Computed values

crystal & symmetry & system & method & result \\
\hline
hcp Sc & P6$_{3}$/mmc, #194 & (10$\bar{1}$0) facet, 11.5 Å slab & PBEsol & density of states within about 0.2 eV of the Fermi level 2.004 states/eV per atom \\
MoReSe$_{4}$ & Cm, #8 & two-dimensional crystal, N = 3 layers & r2SCAN & density of states within about 0.2 eV of the Fermi level 0.397 states/eV per atom \\
AuNa$_{2}$ & I4/mcm, #140 & - & r²SCAN+SOC & density of states within about 0.2 eV of the Fermi level 0.276 states/eV per atom \\
MoN$_{2}$Ti & P$\bar{3}$m1, #164 & (10$\bar{1}$0) facet, 4.9 Å slab & PBEsol & density of states within about 0.2 eV of the Fermi level 0.528 states/eV per atom \\
monoclinic Cr$_{3}$Te$_{4}$ & - & (110) facet, 11.2 Å slab & PBE & density of states within about 0.2 eV of the Fermi level 0.335 states/eV per atom; spin polarisation near the Fermi level 99.79 %; largest spin moment on one atom 3.924 μB \\
gamma-TiCu & P4/nmm & (100) surface, 10.9 Å film & PBEsol & density of states within about 0.2 eV of the Fermi level 0.876 states/eV per atom \\
TiW & P2$_{1}$/m, #11 & (100) facet, 5.5 Å slab & PBE & density of states within about 0.2 eV of the Fermi level 1.405 states/eV per atom \\
ZrTiN2 & P4/mmm & (110) surface, 4.4 Å film & PBEsol & density of states within about 0.2 eV of the Fermi level 0.547 states/eV per atom \\
AlCo$_{2}$Cu$_{2}$ & I4/mmm, #139 & (001) facet, 7.3 Å slab & PBEsol & density of states within about 0.2 eV of the Fermi level 1.244 states/eV per atom; spin polarisation near the Fermi level -74.38 %; largest spin moment on one atom 0.762 μB \\
AlCu$_{4}$ & R$\bar{3}$m, #166 & (10$\bar{1}$1) facet, 9.0 Å slab & LDA & density of states within about 0.2 eV of the Fermi level 0.338 states/eV per atom \\
InGaSb2 & Cm & (010) surface, 14.1 Å film & r2SCAN & density of states within about 0.2 eV of the Fermi level 0.376 states/eV per atom \\
C$_{3}$NbTa$_{2}$ & Immm, #71 & (001) facet, 18.9 Å slab & PBE & density of states within about 0.2 eV of the Fermi level 0.368 states/eV per atom \\
Au$_{2}$SnTe$_{3}$ & Imm2, #44 & (100) facet, 4.6 Å slab & PBEsol & density of states within about 0.2 eV of the Fermi level 0.319 states/eV per atom \\
NiSi$_{2}$Ti & Pmn2$_{1}$, #31 & (100) facet, 7.6 Å slab & PBE & density of states within about 0.2 eV of the Fermi level 0.476 states/eV per atom \\
Co$_{2}$Si & Pnma, #62 & (010) facet, 5.6 Å slab & PBE & density of states within about 0.2 eV of the Fermi level 1.020 states/eV per atom; spin polarisation near the Fermi level -45.90 %; largest spin moment on one atom 1.193 μB \\
CNNb$_{2}$ & P$\bar{3}$m1, #164 & (10$\bar{1}$0) facet, 10.4 Å slab & PBE & density of states within about 0.2 eV of the Fermi level 0.385 states/eV per atom \\
C11b Si$_{2}$W & - & (001) facet, 15.6 Å slab & optB88-vdW & density of states within about 0.2 eV of the Fermi level 0.355 states/eV per atom \\
AuMn$_{3}$Pd$_{2}$ & Cmmm, #65 & - & PBEsol & density of states within about 0.2 eV of the Fermi level 0.613 states/eV per atom; spin polarisation near the Fermi level -51.86 %; largest spin moment on one atom 3.790 μB \\
B27 SiTi & - & (010) facet, 9.1 Å slab & LDA & density of states within about 0.2 eV of the Fermi level 0.610 states/eV per atom \\
GaSnTe$_{2}$ & P4/mmm, #123 & (110) facet, 15.2 Å slab & PBEsol & density of states within about 0.2 eV of the Fermi level 0.486 states/eV per atom \\
MoSi$_{6}$W$_{2}$ & C2/m, #12 & (100) facet, 15.7 Å slab & PBE & density of states within about 0.2 eV of the Fermi level 0.348 states/eV per atom \\
AsGa$_{2}$InSb$_{2}$ & P3m1, #156 & - & PBEsol & density of states within about 0.2 eV of the Fermi level 0.084 states/eV per atom \\
InSn & C2/m, #12 & (010) facet, 8.5 Å slab & WC & density of states within about 0.2 eV of the Fermi level 0.604 states/eV per atom \\
AgAl$_{5}$ & C2/m, #12 & - & PBEsol & density of states within about 0.2 eV of the Fermi level 0.360 states/eV per atom \\